MgRb2SiTe4 (I-42m) | MACE-MPA-0 (machine-learned potential) (remark: without LO-TO splitting) | maximum zone-center phonon frequency (no LO-TO splitting) 339 cm⁻¹
AuSnTiZn (Pmmm) | PET-OMAD-S (machine-learned potential) (remark: without LO-TO splitting) | maximum zone-center phonon frequency (no LO-TO splitting) 252 cm⁻¹
CaCu (Cmcm) | SevenNet-l3i5 (machine-learned potential) (remark: without LO-TO splitting) | maximum zone-center phonon frequency (no LO-TO splitting) 187 cm⁻¹
AlGa2N3 (P3m1), P = 20 GPa | r2SCAN (remark: without LO-TO splitting) | maximum zone-center phonon frequency (no LO-TO splitting) 850 cm⁻¹
Cu2Ga3La (P6/mmm), +1.6% isotropic strain within the (10-10) plane | PET-OMat-S (machine-learned potential) (remark: without LO-TO splitting) | maximum zone-center phonon frequency (no LO-TO splitting) 224 cm⁻¹
AsIn3S3 (Cm), +4.5% [001] uniaxial strain, lateral dimensions fixed | r2SCAN (remark: without LO-TO splitting) | maximum zone-center phonon frequency (no LO-TO splitting) 340 cm⁻¹
GeS2Sn (C2/m) | PET-OMat-S (machine-learned potential) (remark: without LO-TO splitting) | maximum zone-center phonon frequency (no LO-TO splitting) 233 cm⁻¹
Mg2LaHgP3 (P63/mmc), +2.4% uniaxial strain along [11-20] | PBEsol (remark: doubtful: differences from other cells or methods may come from unequal k-meshes, smearings or other settings; without LO-TO splitting) | maximum zone-center phonon frequency (no LO-TO splitting) 392 cm⁻¹
Al4N3P (P3m1) | PBEsol (remark: without LO-TO splitting) | maximum zone-center phonon frequency (no LO-TO splitting) 745 cm⁻¹
CsO3RbSn2 (R-3m), -1.6% isotropic strain within the (10-10) plane | PBEsol (remark: without LO-TO splitting) | maximum zone-center phonon frequency (no LO-TO splitting) 680 cm⁻¹
Mn2N (P63/mmc), +1.2% biaxial strain in the (0001) plane | PBEsol (remark: without LO-TO splitting) | maximum zone-center phonon frequency (no LO-TO splitting) 585 cm⁻¹
BaIrSnO6 (P312), on the lattice of BaIrGeO6 | r2SCAN (remark: without LO-TO splitting) | maximum zone-center phonon frequency (no LO-TO splitting) 742 cm⁻¹
N4Ti4Zr (I4/m) | GFN1-xTB (tight binding) (remark: without LO-TO splitting) | maximum zone-center phonon frequency (no LO-TO splitting) 478 cm⁻¹
L12 CrPd3 (Pm-3m) | PBEsol (remark: not the ground state; without LO-TO splitting) | maximum zone-center phonon frequency (no LO-TO splitting) 229 cm⁻¹
AlGaP2 (C2/m) | r2SCAN (remark: without LO-TO splitting) | maximum zone-center phonon frequency (no LO-TO splitting) 469 cm⁻¹
NiGaO3 (P63/mmc), +0.5% biaxial strain in the (11-20) plane | r2SCAN (remark: without LO-TO splitting) | maximum zone-center phonon frequency (no LO-TO splitting) 752 cm⁻¹